Simulation summary

amorphous InGaZnO4, O atom (bonded to 1 In, 1 Ga and 1 Zn; 3.99 Å from the defect) at an O vacancy holding two H (charge 0; as two H on metals; the missing O was bonded to 2 In, 1 Ga and 1 Zn; nearest metals In at 2.1 Å, Zn at 2.2 Å, Ga at 2.3 Å, In at 2.6 Å and Zn at 3.0 Å)
functional: HSE06 on r²SCAN geometries
remark: such values missed their lab check; a learned potential made the glass
¹⁷O quadrupolar coupling constant C_Q: 4.50 MHz